According to HSE, wurtzite ZnS containing 50 at.% cadmium relative to total cations (σ = 0, monodomain, single SQS configuration, Zn24Cd24S48) (remark: not checked against measurements; uncertain, as one strain is very soft) has a d33 of 4.4 pm/V, a d31 of -2.4 pm/V and a d15 of -6.3 pm/V.